Calculations on SiH<sub>2</sub>* on CsCl-structured RuSi(110), Ru/Si-terminated, precovered with 15.4 F nm⁻² (0.97 nm² cell) with rev-vdW-DF2 (remark: the surface itself rearranges; the layer rearranges into a lower form than its reference; the search may have missed a lower arrangement of the layer; may include a further rebuilding of the surface; the layer is metastable) yield a minimum adsorbate–surface Si–Ru distance of 2.49 angstrom, a shortest bond from adsorbate Si to surface Si of 2.93 angstrom and a r<sub>max</sub>(Si–H), adsorbate-internal bonds of 1.49 angstrom.